crystal; symmetry; case; functional; remark; ΔHf [eV atom⁻¹]
CrSbS3; P3m1, no. 156; two-dimensional (2D) nanosheet, 1-layer; MACE-MPA-0 (machine-learned potential); doubtful: it includes the strain energy of another functional's geometry; -0.29